First-principles data

Q: What does WC give for monoclinic NbTaO5 (No. 8) (remark: doubtful: it includes the strain energy of another functional's geometry)?
A: The mixing enthalpy with respect to C2/m Ta2O5 and C2/m Nb2O5 is 2.216 meV per atom.